HSE06 run on ZnMoN₂ (space group P6₃/mmc, #194) finished: theoretical band gap = 0.97 eV
r²SCAN run on Ti₂MoN₃(011̄2) surface (space group P3̄m1, #164) finished: E_surf = 1.16 J/m^2
r²SCAN+U+rVV10 run on Mn3O2(TeO3)2 (space group C2/c) finished: exfoliation energy = 33.4 meV/Å², exfoliation energy without dispersion correction = 15.7 meV/Å²
HSE06 run on BiIrS₃ (space group Pnma, #62) finished: theoretical minimum direct energy gap = 1.82 eV
BEEF-vdW, on RPBE's structures run on Ni4Be3Si (space group R-3m), (11-20) surface, slab: large finished: E_ads(Cl) from BEEF-vdW = -1.25 eV, BEEF-vdW adsorption energy of OH = -0.85 eV, BEEF-vdW adsorption energy of Cl relative to that of OH = -0.39 eV
r²SCAN run on ZnAlMoO4 (space group P-4m2), (110) surface (remark: may be polar) finished: E_surf = 1.68 J/m^2
r²SCAN run on Zn₂CrO₄ (space group P4₁22, #91) finished: largest atom-resolved magnetic moment = 1.73 Bohr magnetons, J_s = 0.32 T, ferromagnetic stabilization energy relative to the lowest competing magnetic order = 10 meV per magnetic atom
r²SCAN+rVV10 run on Ti₂GeSe(001) surface (space group Pmma, #51) finished: E_surf = 1.37 J/m^2
r²SCAN run on Y₂Pd (space group I4/mmm, #139), no spin finished: ΔE_f = -0.55 eV per atom
r²SCAN run on Ti₄Hg₂C₂N (space group P3̄m1, #164) finished: theoretical density = 8.81 g/cm3, energy above the lowest-energy combination of other phases = 33 meV per atom, cohesive energy = 5.37 eV per atom, DOS at the Fermi level = 0.44 per eV per atom
r²SCAN+rVV10 run on PrBr₂Cl (space group P2₁/m, #11) finished: V/N = 28.5 Å^3/atom
r²SCAN+rVV10 run on CoZn3 (space group Pm-3m) finished: net magnetic moment μ = 0.00 Bohr magnetons per atom
r²SCAN+D4 run on Ho₃N₂ (space group P3̄m1, #164) finished: bulk modulus = 112 GPa
r²SCAN+rVV10 run on InMoO4(OH) (space group P-1), (100) surface finished: depth of the valence band maximum below the vacuum level in semilocal DFT = 9.31 eV, semi-local DFT electron affinity (EA) = 5.50 eV
r²SCAN run on Na₂Tl₅Ag₃Mg₂Hg₂S₁₄(100) surface (space group C222, #21) finished: ionization energy = 5.11 eV
r²SCAN run on AlMo(PO4)3 (space group P21/c) finished: net magnetic moment μ = 0.00 Bohr magnetons per atom
r²SCAN run on Fe23RuTeS47 (space group Pm) finished: V/N = 13.8 Å^3/atom
r²SCAN run on Cu₅Sn₄ (space group C2, #5), slab: large (remark: −1.05 eV and −0.90 eV on other faces) finished: adsorption energy of CO calculated with the r²SCAN functional = -0.83 eV
r²SCAN+rVV10 run on aluminum monotelluride(001) surface (space group P2/m, #10) finished: E_surf = 0.11 J/m^2
HSE06 run on ZnScGaO4 (space group P2/m) finished: V/N = 11.3 Å^3/atom
r²SCAN run on LaNiO₃ (space group P6₃/mmc, #194) finished: largest atom-resolved magnetic moment = 0.90 Bohr magnetons, J_s = 0.00 T, modulus of the electron spin polarization P(E_F) = 0.00 %, ferromagnetic stabilization energy relative to the lowest competing magnetic order = -5 meV per magnetic atom
r²SCAN run on gallium vanadate (space group C2/m, #12) finished: bulk modulus = 153 GPa
HSE06 run on thortveitite-type magnesium pyroarsenate finished: net magnetic moment μ = 0.00 Bohr magnetons per atom
HSE06 run on CsAcS₂ (space group P6₃/mmc, #194) finished: theoretical band gap = 3.70 eV